gas-phase addition Mo((CH3)3CN)2(N(CH3)2)2 + NH3 → Mo((CH3)3CNH)((CH3)3CN)(N(CH3)2)2(NH2) | ωB97M-V//ωB97X-D3(BJ) (remark: not checked against measurements) | activation enthalpy at 298 K relative to the separated reactants on the singlet surface 99.7 kJ mol⁻¹
gas-phase protolysis Rh(CH2CHCHCH2)Cp + N2H4 → Rh(CH2CHCHCH2)(NH2NH) + CpH | ωB97M-V//ωB97X-D3(BJ) (remark: this method missed its lab check on activation energies; the saddle lies below the separated products) | activation enthalpy at 298 K relative to the separated reactants on the singlet surface 142.5 kJ mol⁻¹
gas-phase reaction CH3CH2SH + cyclo[CH2SiH2CH2SiH2] → CH3CH2SSiH2CH2SiH2CH3, second reactant: a molecular model of a carbosilane ring of two Si; surface modeled: a low-k organosilicate | ωB97M-V//ωB97X-D3(BJ) (remark: not checked against measurements) | activation enthalpy at 298 K relative to the separated reactants on the singlet surface 168.2 kJ mol⁻¹
gas-phase abstraction Ni(EtCp)2 + H → Ni(cyclo[C(CH2CH2)CHCHCHCH])(EtCp) + H2 | PBE0-D3(BJ)//ωB97X-D3(BJ) (remark: the same calculation in ωB97M-V missed its lab check on activation energies; spin-contaminated; part of the path wasn't followed, so the barrier may be higher) | activation enthalpy at 298 K relative to the separated reactants on the doublet surface 26.7 kJ mol⁻¹
gas-phase reaction GeCl4 + NH3 → GeCl3(NH2) + HCl | ωB97M(2)//PBE0-D3(BJ) (remark: not checked against measurements; the barrier from the reactants' complex may be much higher) | one-step enthalpic barrier at 298 K, measured from the isolated reactants 70.9 kJ mol⁻¹
gas-phase reaction InBr3 + H2S → InBr2(SH) + HBr | CCSD(T)//PBE0-D3(BJ) (remark: not checked against measurements; the saddle lies below the separated products; the barrier from the reactants' complex may be much higher) | one-step enthalpic barrier at 298 K, measured from the isolated reactants 17.7 kJ mol⁻¹
gas-phase reaction MoOCl4 + Si(OCH3)(OSiH3)3 → MoO(OSi(OSiH3)3)Cl3 + CH3Cl, second reactant: a molecular model of a methoxy group; surface modeled: silica | ωB97M-V//ωB97X-D3(BJ) (remark: not checked against measurements) | activation enthalpy at 298 K relative to the separated reactants on the singlet surface 176.9 kJ mol⁻¹
gas-phase oxidative addition Ir(C2H4)(acac) + H2O → IrH(C2H4)(acac)(OH), acac: acetylacetonate | r2SCAN-D4//ωB97X-D3(BJ) (remark: the same calculation in ωB97M-V missed its lab check on activation energies) | activation enthalpy at 298 K relative to the separated reactants on the singlet surface -71.9 kJ mol⁻¹
the gas-phase reaction W(OtBu)6 → W(OH)(OtBu)5 + Me2C=CH2 | ωB97M(2)//ωB97M-V (remark: not checked against measurements) | HTS − H_reactants at 298 K, single step 193.1 kJ mol⁻¹
the gas-phase reaction HN(CH3)2 + cyclo[NHSiH2NHSiH2] → CH3N(CH3)SiH2NHSiH2NH2, second reactant: a molecular model of a silazane ring of two Si; surface modeled: silicon nitride | PW6B95-D3(BJ)//ωB97X-D3(BJ) (remark: not checked against measurements; a structure keeps a stray imaginary mode) | activation enthalpy at 298 K relative to the separated reactants on the singlet surface 39.0 kJ mol⁻¹
gas-phase reaction H2O + cyclo[OSiH2OSiH2OSiH2] → HOSiH2OSiH2OSiH2OH, second reactant: a molecular model of a siloxane ring of three Si; surface modeled: silica | PBE0-D3(BJ)//ωB97X-D3(BJ) (remark: not checked against measurements) | activation enthalpy at 298 K relative to the separated reactants on the singlet surface 96.8 kJ mol⁻¹
the gas-phase reaction Al(CH3CH(CH3)O)(CH3)2 + Si(OH)(CH3)(OSiH3)2 → Al(OSi(CH3)(OSiH3)2)(CH3CH(CH3)O)(CH3) + CH4, second reactant: a molecular model of a silanol beside a methyl; surface modeled: a low-k organosilicate | ωB97M-V//ωB97X-D3(BJ) (remark: not checked against measurements) | activation enthalpy at 298 K relative to the separated reactants on the singlet surface -44.1 kJ mol⁻¹